DFT results

r2SCAN gives Mg on Si's site in 4H-SiC (P63mc) (4H polytype, charge 0, C3v symmetry, local vibrational mode: the 2nd highest of 3, mostly of atoms other than the defect's Mg, 2-fold degenerate, in a phonon gap) (remark: its lab check passed, but had no case like this) a harmonic wavenumber shift Δν̃ of the ²⁶Mg-labelled defect relative to the ²⁴Mg defect of -1.0 cm⁻¹.
r2SCAN predicts that B on Ga's site next to interstitial N in wurtzite GaN (P63mc) (charge +1, Cs symmetry, local vibrational mode: the 8th highest of 8, in a phonon gap) (remark: its lab check passed, but had no case like this) has a harmonic wavenumber shift Δν for ¹⁵N-for-¹⁴N substitution at the defect's nitrogen atom of -4.3 cm⁻¹, a Δω_harm (¹¹B→¹⁰B at defect B) of 0.9 cm⁻¹ and a harmonic mode shift Δν on ¹⁵N labelling of one ¹⁴N site 1.27 Å away from the defect N of -3.6 cm⁻¹.